{"formula": "Be2PdS3", "sg": "P42/mmc, #131", "xc": "r²SCAN, on the structure from HSEsol, of the electrons alone, at long wavelengths", "refractive index from the r2SCAN meta-GGA": 2.706, "r2SCAN birefringence": 0.098}
{"formula": "Cd(CN)2", "sg": "C2/m", "xc": "r²SCAN, on the structure from r²SCAN, of the electrons alone, at long wavelengths", "refractive index from the r2SCAN meta-GGA": 1.605, "r2SCAN birefringence": 0.331}
{"formula": "YWN3", "sg": "Ama2", "xc": "r²SCAN, on the structure from r²SCAN, of the electrons alone, at long wavelengths", "refractive index from the r2SCAN meta-GGA": 2.993, "r2SCAN birefringence": 0.390}
{"formula": "Hf2N2S", "sg": "P-3m1, #164", "xc": "r²SCAN, on the structure from HSE06, of the electrons alone, at long wavelengths", "refractive index from the r2SCAN meta-GGA": 2.814, "r2SCAN birefringence": 0.024}
{"formula": "CsCuS", "sg": "Cmcm, #63", "xc": "r²SCAN, on the structure from r²SCAN+rVV10, of the electrons alone", "refractive index from the r2SCAN meta-GGA": 2.002, "r2SCAN birefringence": 0.547}
{"formula": "(Se2S6)(I2)", "sg": "C2/c, #15", "xc": "r²SCAN, on the structure from r²SCAN+rVV10, of the electrons alone, at long wavelengths", "refractive index from the r2SCAN meta-GGA": 2.429, "r2SCAN birefringence": 1.232}
{"formula": "LaBiS3", "sg": "Pnma", "xc": "r²SCAN, on the structure from HSE06+D3, of the electrons alone, at long wavelengths", "refractive index from the r2SCAN meta-GGA": 3.112, "r2SCAN birefringence": 0.137}
{"formula": "sulvanite Cu3NbSe4", "sg": "P-43m, #215", "xc": "r²SCAN, on the structure from r²SCAN, of the electrons alone, at long wavelengths", "refractive index from the r2SCAN meta-GGA": 2.636, "r2SCAN birefringence": 0.000}
{"formula": "AcBC2N2", "sg": "P-1, #2", "xc": "r²SCAN, on the structure from r²SCAN, of the electrons alone, at long wavelengths", "refractive index from the r2SCAN meta-GGA": 2.787, "r2SCAN birefringence": 1.531}
{"formula": "AgPbI3", "sg": "R-3", "xc": "r²SCAN, on the structure from r²SCAN+rVV10, of the electrons alone", "refractive index from the r2SCAN meta-GGA": 2.351, "r2SCAN birefringence": 0.273}
{"formula": "(S4)(PF6)2", "sg": "P-1, #2", "xc": "r²SCAN, on the structure from r²SCAN+D4, of the electrons alone", "refractive index from the r2SCAN meta-GGA": 1.606, "r2SCAN birefringence": 0.239}
{"formula": "MgAl2S4", "sg": "Pnma", "xc": "r²SCAN, on the structure from HSEsol, of the electrons alone, at long wavelengths", "refractive index from the r2SCAN meta-GGA": 2.235, "r2SCAN birefringence": 0.107}
{"formula": "YCu3Se3", "sg": "R-3, #148", "xc": "r²SCAN, on the structure from HSE06, of the electrons alone, at long wavelengths", "refractive index from the r2SCAN meta-GGA": 3.109, "r2SCAN birefringence": 0.179}
{"formula": "WO2", "sg": "P21, #4", "xc": "r²SCAN, on the structure from r²SCAN, of the electrons alone", "refractive index from the r2SCAN meta-GGA": 3.139, "r2SCAN birefringence": 0.613}
{"formula": "SrY2S4", "sg": "Pnma, #62", "xc": "r²SCAN, on the structure from r²SCANh, of the electrons alone, at long wavelengths", "refractive index from the r2SCAN meta-GGA": 2.336, "r2SCAN birefringence": 0.070}
{"formula": "Tl2SeO4", "sg": "P-3m1, #164", "xc": "r²SCAN, on the structure from r²SCAN+rVV10, of the electrons alone", "refractive index from the r2SCAN meta-GGA": 2.007, "r2SCAN birefringence": 0.050, "experimental value": "Tl2SeO4 (Pnma): refractive index = 1.9592 (at 589 nm, middle principal value)"}